Simulation summary

Ba3Zn2In2Ge4 [P-3m1] / r²SCAN / Drude plasma energy ħΩ_p 1.13 eV / Fermi-surface rms average of vF 4.16 ×10⁵ m/s / ρ0 × λ 183 ×10⁻¹⁶ Ω m² / ωp,min 0.57 eV / largest principal plasma frequency 1.33 eV / figure of merit ρλ along the optimal transport axis 143 ×10⁻¹⁶ Ω m²
Ba2SrAs4 [Fdd2] / r2SCAN+rVV10 / C11 69.2 GPa / C12 25.9 GPa / C13 23.6 GPa / C22 53.5 GPa / C23 27.9 GPa / C33 70.9 GPa
WCoB [Pnma] / r²SCAN / abs. cross section per particle volume (small sphere in water, 400–700 nm) 10 μm²/μm³ / abs. cross section per particle volume (small sphere in water, 700–1350 nm) 2.9 μm²/μm³
Hf2FeRu [P4/mmm] / r²SCAN / avg. Im ε_inter for λ from 800 to 2500 nm 28
SrNi4Bi12 [Im-3] / r2SCAN+rVV10 / abs. cross section per particle volume (small sphere in water, 400–700 nm) 12 μm²/μm³ / abs. cross section per particle volume (small sphere in water, 700–1350 nm) 3.6 μm²/μm³
BaSn5Te6 [C2/m] / r2SCAN+rVV10 shifted to the HSE06 gap / calculated optical absorption onset relative to Eg 0.19 eV / photon energy hν at the 10 per micron onset of direct absorption 1.15 eV / absorption coefficient at 589 nm from direct transitions 91 per μm / ideal solar cell efficiency for a 0.5 μm thick absorber with direct absorption only 22.3 %
Fr2TlFeO4 [I-4] / r2SCAN+U shifted to the HSE06 gap / RI at 589 nm (polarization ⊥ c) 2.20 / index of refraction along c at a wavelength of 589 nm 2.13
Ta2Mn3Fe [R-3m] / r²SCAN / E_f -0.07 eV per atom
Sn5Sb4As [I4/mmm] / r2SCAN+rVV10 / abs. cross section per particle volume (small sphere in water, 400–700 nm) 5.8 μm²/μm³ / abs. cross section per particle volume (small sphere in water, 700–1350 nm) 1.9 μm²/μm³
LaPt3In3 [P63/m] / r²SCAN / dip position in the reflection spectrum 420 nm / R at the reflectance dip 43 %
Sc2Te3 [P21/m] / r2SCAN+rVV10 / mean Bader charge on scandium atoms 1.68 e / mean Bader charge on tellurium atoms -1.12 e
CsAgI2 [I4/mcm] / r2SCAN shifted to the HSE06 gap with spin–orbit coupling / n(0) 2.01 / high-frequency relative permittivity 4.05 / index of refraction at 589 nm 2.08 / optical birefringence (λ → ∞) 0.094 / birefringence at 589 nm 0.111 / Abbe number 19
Ba2Pt6GaP [R-3m] / r²SCAN / calculated Eg 0.00 eV
Cs2In4O7 [P-31m] / r2SCAN with spin–orbit coupling / valence-band spin splitting 0.00 meV / spin-splitting parameter α of the valence band 0.00 eV Å / SOC-induced conduction-band spin splitting 0.00 meV / CB spin-splitting coefficient α 0.00 eV Å
Y3Rh7Si4 [C2/m] / r²SCAN / abs. cross section per particle volume (small sphere in water, 400–700 nm) 15 μm²/μm³ / abs. cross section per particle volume (small sphere in water, 700–1350 nm) 4.6 μm²/μm³
KCaTbBr6 [P-31c] / r2SCAN+rVV10 (remark: 4f levels left out) / ΔE_hull 16 meV/atom / D_calc 3.74 g/cm³
Y5GaS5 [C2/m] / r²SCAN / Drude plasma energy ħΩ_p 1.11 eV / Fermi-surface rms average of vF 2.94 ×10⁵ m/s / ρ0 × λ 128 ×10⁻¹⁶ Ω m² / ωp,min 0.98 eV / largest principal plasma frequency 1.18 eV / figure of merit ρλ along the optimal transport axis 116 ×10⁻¹⁶ Ω m²
TiCl2 [Pc] / r2SCAN+U+rVV10 / hole density-of-states effective mass 7.6 m₀ / VB effective density of states at room temperature 5.3e+20 cm^-3 / valence-band separation Ev1 − Ev2 within the VBM spin channel 0.05 eV
Ti2CrNi9 [P4/mmm] / r²SCAN / calculated Eg 0.00 eV
ZrGaH [Pnma] / r²SCAN / calculated Eg 0.00 eV
MgPd3Au [C2/c] / r²SCAN / (ρλ)_max (worst transport axis) 22.9 ×10⁻¹⁶ Ω m²
Ti4C [R-3m] / r²SCAN / magnetization M 0.00 μ_B/atom
C11H11N3O7 [P-1] / r2SCAN+rVV10 / electron DOS effective mass 2.9 m₀ / electron effective density of states (Nc) at room temperature 1.3e+20 cm^-3 / energy offset of the second conduction band from the first 0.08 eV / hole density-of-states effective mass 21 m₀ / VB effective density of states at room temperature 2.4e+21 cm^-3 / energy spacing of the two uppermost valence bands 0.01 eV
Mg4CdIn3 [P4/mmm] / r²SCAN / volume per atom 22.3 A^3/atom